formula; case; method; remark; result
reaction AsH(CF3)(g) → AsH(g) + CF3(g); -; CCSD(T)//ωB97X-D3(BJ); not checked against measurements; bond dissociation energy at 0 K 2.46 eV
an isolated pair of neutral C and Rh atoms; lowest electronic state found, spin-unrestricted; scalar-relativistic r2SCAN; -; "expectation value of S² (1 Å apart) 0.75; expectation value of S² (1.1 Å apart) 0.75; expectation value of S² (1.2 Å apart) 0.75; expectation value of S² (1.3 Å apart) 0.75; expectation value of S² (1.4 Å apart) 0.75"
free-standing HfO2 slab (parent phase: monoclinic P21/c, orientation: (010), cation layers: 6); HF adsorbed on both faces, 1 per 26 Å² on each; r2SCAN+rVV10; not checked against measurements; "mean bond length of OH bound to 2 cations (at the surface) 2.14 Å; mean Bader charge of OH bound to 2 cations (at the surface) -0.67 e"
single N-for-O substitution in amorphous-phase InGaZnO4; charge 0, with N bonded to Zn at 1.92 Å, Ga at 1.94 Å, Zn at 1.98 Å, Zn at 1.99 Å; r²SCAN; a learned potential made the glass; Bader charge of that N -1.31 e
process e⁻ + BH(OH2) → B(OH2)⁻ + H (DEA, gas phase, product anion as loosely associated fragments); -; PBE0-D3(BJ)//ωB97X-D3(BJ); "not checked against measurements; a structure keeps a stray imaginary mode; the neutral has a lower form"; thermochemical threshold energy at 0 K -2.01 eV
MoOCl⁺ formation from gas-phase MoOClI (e⁻ + MoOClI → MoOCl⁺ + I + 2e⁻); -; r2SCAN-D4//ωB97X-D3(BJ); not checked against measurements; thermochemical threshold energy at 0 K 11.49 eV
Si(100)-2×1:H, with a single H on every dimer atom; reaction Si-H* + Hf(MeCp)2Me2 → Si-Hf(MeCp)2Me* + CH4 (Hf(MeCp)2Me2 = dimethylbis(methylcyclopentadienyl)hafnium), in-plane cell area 1.18 nm², pressure of the gas 10 Pa; transition-state theory on rev-vdW-DF2//r2SCAN+rVV10; this method missed its lab check on sticking probabilities; "log10 of the reverse rate constant in s⁻¹ (250 °C) -5.8; log10 of the reaction probability per collision (250 °C) -10.6"
antipolar orthorhombic (Pbca) HfO2 with Ce on 6.25% of the cation sites; clamped to the polar phase's (001) plane at -1% biaxial strain, in its own lowest orientation, one quasi-random Hf30Ce2O64 cell; r2SCAN+rVV10; not checked against measurements; energy relative to the polar Pca21 film -20.4 meV per formula unit